Zr_La in La2Cu2O5 (P42/m) (1 of 8 replaced) was studied in DFT-r2SCAN (remark: doubtful: a label or description may not fit the structure that was computed), where its average of the 8 shortest interatomic distances from the doping site equals 2.376 Å. Ag_Zr in ZrS3 (zirconium trisulfide) (P21/m) (doped with 12.5% silver) was studied in r2SCAN+D3(BJ), where its average of the 8 shortest interatomic distances from the doping site equals 2.770 Å and its atomic volume change ΔΩ/Ω0 equals 1.935 %. Within DFT-r2SCAN, Cu_Pb in Pb3Ga3Ge2SbO14 (P321) (1 of 6 replaced) (remark: doubtful: the result may have an error that comes from the set-up or the analysis) is found to have an average of the 8 shortest interatomic distances from the doping site of 2.521 Å. Au substituting for Ag (8-fold site) in Ag2CuAsO4 (P1) (1 in 10) was studied in DFT-r2SCAN (remark: doubtful: the result may have an error that comes from the set-up or the analysis), where its average of the 8 shortest interatomic distances from the doping site equals 2.742 Å. Within DFT-PBEsol, Te substituting for In (site 2 of 2) in InSb-IV (Cmcm) (1 in 12) (remark: doubtful: the cells may differ in a second way, such as a distortion that only some of them made, so their differences needn't come from the stated change) is found to have an average of the 8 shortest interatomic distances from the doping site of 3.330 Å. Within DFT-r2SCAN, Mn_Zn in Cu6ZnO8 (Fm-3m) (1 of 4 replaced) is found to have an average of the 8 shortest interatomic distances from the doping site of 2.165 Å. In substituting for Si in MnP-type PdSi (Pnma) (1 in 16) was studied in DFT-r2SCAN, where its average of the 8 shortest interatomic distances from the doping site equals 2.719 Å and its atomic volume change ΔΩ/Ω0 equals 1.771 %. Ti_Co in fluorite-type cobalt disilicide (1 of 8 replaced) was studied in DFT-r2SCAN, where its average of the 8 shortest interatomic distances from the doping site equals 2.533 Å and its atomic volume change ΔΩ/Ω0 equals 3.730 %. Within DFT-HSE06, Rh_Lu in LuTaO4 (lutetium tantalate) (P2/c) (1 of 4 replaced) (remark: doubtful: the result may have an error that comes from the set-up or the analysis) is found to have an average of the 8 shortest interatomic distances from the doping site of 2.341 Å. Ni_Cr in Zr2CrZn (P4/mmm) (1 of 8 replaced) was studied in DFT-r2SCAN (remark: doubtful: the cells may be in different spin or electronic states, so their differences needn't come from the stated change), where its average of the 8 shortest interatomic distances from the doping site equals 2.817 Å. Within HSE06+D3, Te_Hf in HfS3 (hafnium trisulfide) (P21/m) (doped with 25% tellurium) (remark: doubtful: the cells may differ in a second way, such as a distortion that only some of them made, so their differences needn't come from the stated change) is found to have an average of the 8 shortest interatomic distances from the doping site of 2.714 Å.